First-principles data

| compound | space group | theory | remark | bulk elastic modulus [GPa] |
|---|---|---|---|---|
| LiCd₂GaSe₄ | I4̄ | MACE-MPA-0 (machine-learned potential) | - | 36 |
| KAgZn2F6 | P4/mmm | PET-MAD-S 1.6 (machine-learned potential) | - | 89 |
| Pt₃O₈ | R3̄ | MACE-MPA-0 (machine-learned potential) | - | 94 |
| C₆H₁₈B₃Cl₆N₃Si₃ | R3c | rVV10 | - | 12 |
| Ba2SrTlO | P4/mmm | DFT (LDA) | - | 44 |
| Rh2Pd7 | Fmmm | SevenNet-l3i5 (machine-learned potential) | - | 178 |
| Co₄Pd₄Ni | I4/mmm | MACE-MPA-0 (machine-learned potential) | - | 174 |
| VPt₂Al₄ | R3̄m | DFT-PBEsol | not the ground state | 158 |
| LiNbPtZn | F4̄3m | DFT (LDA) | - | 176 |
| ZrTa₃O₆ | R3̄ | MACE-MPA-0 (machine-learned potential) | - | 126 |
| LaRuSi2 | Cmcm | hybrid DFT (HSE06) | - | 121 |
| Ba₂MnTeO₆ | P4/mmm | MACE-MPA-0 (machine-learned potential) | - | 98 |